First-principles data

Neutral V_La (8-fold site) in orthorhombic ordered LaCl1.5I1.5 in Amm2 (relative to the pure elements, supercell of 24 atoms) was studied in r2SCAN+D3(BJ)-ATM (remark: doubtful: it includes the strain energy of another functional's geometry), where its formation enthalpy equals 9.06 eV.
Within RPBE, neutral V_Al in alpha-NaAlO2 (+1.2% biaxial strain in the (0001) plane of the ordered structure, 28-atom supercell, referenced to the pure elements) (remark: doubtful: it includes the strain energy of another functional's geometry) is found to have a formation enthalpy of 10.84 eV.
Within r2SCAN+rVV10, neutral O_i in trigonal Hf1 Pt2 Se6 in P-3m1 (relative to the pure elements, supercell of 36 atoms) (remark: doubtful: it includes the strain energy of another functional's geometry) is found to have a formation enthalpy of -0.97 eV.
Within r2SCAN, neutral V_K in tetragonal Cu4 K1 Se3 in P4/mmm (relative to the pure elements, supercell of 32 atoms) is found to have a formation enthalpy of 2.51 eV.
Neutral V_As (next to 2 Al and 2 Ga) in orthorhombic ordered Ga0.2Al0.8As in Imm2 (relative to the pure elements, supercell of 30 atoms) was studied in PBEsol (remark: doubtful: it includes the strain energy of another functional's geometry), where its formation enthalpy equals 3.34 eV.
Within r2SCAN, neutral Si_i in monoclinic ordered Sn0.25Ge0.125Si0.625 in Pm (relative to the pure elements, supercell of 32 atoms) (remark: doubtful: it includes the strain energy of another functional's geometry) is found to have a formation enthalpy of 3.10 eV.
Neutral V_Ti in zincblende TiC in F-43m (Ti-rich limit, 32-atom supercell) was studied in PBE (remark: doubtful: it includes the strain energy of another functional's geometry), where its formation enthalpy equals 8.11 eV.
Within PBEsol, neutral V_N (site 2 of 2) in trigonal C1 N1 Ti2 in P-3m1 (relative to the pure elements, supercell of 48 atoms) is found to have a formation enthalpy of 2.95 eV.